Calculated properties

InF3(01-12), ligand transfer F* + CCl4 → Cl* + CFCl3, which hands Cl to a top In atom (originally bonded to 6 F), 1.17 nm² supercell by RPBE//r²SCAN+rVV10 (remark: r2SCAN+rVV10 missed its lab check on barriers; includes a rearrangement after desorption; the saddle may be that of another motion) -> overall activation barrier including product desorption (maximum energy increase from any state to a subsequent one) 1.48 eV
amorphous InGaZnO_x (In/Ga/Zn molar ratio 5/1/3), In atom (bonded to 5 O at 2.05 to 2.57 Å), defect-free, melt-quenched sample 5 by r²SCAN with semicore states (remark: such values missed their lab check, which had only other elements; a learned potential made the glass; the sign means little, as η is near 1) -> ¹¹⁵In quadrupolar coupling constant C_Q 364 MHz